| Compound | Symmetry | experiment | Method | Remark | E$_f$ [eV/atom] |
|---|---|---|---|---|---|
| pyrite-type NiAs$_2$ | - | - | SevenNet-l3i5 (machine-learned potential) | - | -0.26 |
| Sc$_2$ZrRu$_3$Si$_3$ | Amm2 | - | LAK | - | -0.97 |
| stannite-type Cu₂HgSnTe₄ | - | - | PET-OMAD-S (machine-learned potential) | - | -0.10 |
| NaGaSe$_2$ | I$\bar{4}$2d | - | LDA | doubtful: it includes the strain energy of another functional's geometry | -0.81 |
| chalcopyrite CdSiP$_2$ | - | formation enthalpy = -108.8 kJ/mol, or -0.2819 eV/atom | PET-OMat-S (machine-learned potential) | - | -0.22 |
| ordered InAs$_{0.75}$P$_{0.25}$ | Cm | - | N12 | - | -0.16 |
| Ba$_2$HfTaO$_6$ | P4/mmm | - | PBEsol | - | -3.19 |
| NbZrTa$_2$Si$_2$ | Fmm2 | - | HSE06 | - | -0.71 |
| NaScOsH$_6$ | F$\bar{4}$3m | - | PBEsol+D3(BJ) | - | -0.49 |
| TaZrGe₂Si₂ | C2/m | - | HSE06 | doubtful: it includes the strain energy of another functional's geometry | -0.29 |
| CaBeSi$_2$N$_4$ | I$\bar{4}$ | - | SevenNet-0 (machine-learned potential) | - | -1.05 |
| Sc3InS | Pm-3m | - | MS-PBEl | - | -0.90 |
| ordered PdSe$_{1.75}$S$_{0.25}$ | P3m1 | - | PET-OMat-S (machine-learned potential) | doubtful: it includes the strain energy of another functional's geometry | -0.27 |
| Y$_2$LuInO | P4/mmm | - | SevenNet-l3i5 (machine-learned potential) | - | -1.52 |
| LiTaOsSn | F$\bar{4}$3m | - | LDA | - | -0.33 |
| Cs$_2$NaAlBr$_3$F$_3$ | Fmm2 | - | HSE06 | doubtful: it includes the strain energy of another functional's geometry | -2.46 |
| LiCdSb | F$\bar{4}$3m | - | HSE06 | - | -0.47 |
| Ba2Ga2Al2Se7S | Cm | - | rev-vdW-DF2 | - | -1.25 |
| Ta$_2$CdC | P6$_3$/mmc | - | SG4 | - | -0.40 |
| Zn$_5$S$_2$Se$_2$Te | R3m | - | MACE-MPA-0 (machine-learned potential) | - | -0.68 |
| Ti$_2$Nb$_3$ | R$\bar{3}$m | - | SevenNet-0 (machine-learned potential) | - | 0.01 |
| LaYPd$_2$ | Amm2 | - | r²SCAN | - | -0.89 |
| TiZrTaSe$_6$ | P3m1 | - | r²SCAN | doubtful: it includes the strain energy of another functional's geometry | -1.23 |
| CdCo2O3 | P3m1 | - | r²SCAN | not the ground state | -1.06 |
| Y$_2$CdCu | P4/mmm | - | LDA | - | -0.25 |
| Au$_6$LiAg | Cmmm | - | r²SCAN | - | -0.20 |
| SrS$_2$ | I4/mcm | - | PBEsol | - | -1.47 |
| Hg$_3$S$_2$Te | Imm2 | - | PBEsol | - | -0.16 |
| TaNbSb$_2$O$_{10}$ | Amm2 | - | r²SCAN | - | -2.08 |
| Cr3Si | Pm-3n | formation enthalpy = -33 kcal/mol (298 K) | MACE-MPA-0 (machine-learned potential) | - | -0.33 |
| Hf$_3$V$_2$CN$_4$ | P3m1 | - | PET-OMat-S (machine-learned potential) | - | -1.04 |
| ScCuAl$_2$ | P4/mmm | - | PBEsol | - | -0.37 |